Compound; Case; Method; Result
cluster of 2 In atoms on the bare GaN(10-10) surface; lowest flat-lying form; r2SCAN+rVV10; "shortest In-In distance within the cluster 2.90 Å; shortest distance to a surface N atom 2.34 Å; net Bader charge on the cluster 0.73 e; net Hirshfeld spin moment on the cluster 0.0 μB; adhesion energy against the free cluster frozen in this shape (positive if bound) 3.41 eV"
In2 cluster on W(110); lowest flat-lying form; r2SCAN+rVV10; "shortest In-In distance within the cluster 2.97 Å; shortest distance to a surface W atom 2.79 Å; net Bader charge on the cluster 0.11 e; net Hirshfeld spin moment on the cluster 0.0 μB; adhesion energy against the free cluster frozen in this shape (positive if bound) 5.49 eV"